HSE06 predicts that a Hf atom (bonded to 5 O at 1.99 to 2.15 Å; 2.0 Å from the defect's centre; 0.6 Å into the amorphous HfO2 from the interface) at an O vacancy (charge 0; 2.0 Å into the amorphous HfO2 from the interface) in a stack of amorphous HfO2 on amorphous InGa3Zn2O8 (remark: one small model of the interface; this charge may be bound only by the small cell) has an IAO atomic charge of hafnium in the electronic ground state of 1.19 e.
HSE06 predicts that a Hf atom (bonded to 5 O at 1.94 to 2.21 Å; 2.7 Å from the defect's centre; 1.3 Å into the monoclinic HfO2 from the interface) at interstitial H (charge +1; 0.5 Å into the amorphous SiO2 from the interface) in a stack of monoclinic HfO2(001) on amorphous SiO2 (remark: one small model of the interface) has an IAO atomic charge of hafnium in the electronic ground state of 1.64 e.